DFT results

Within r2SCAN, SrCa3BiTe3 in Pm-3m is found to have a formation energy of -1.59 eV/atom.
Within r2SCAN, CdAl2GeP4 in I-42m is found to have a formation energy of -0.45 eV/atom.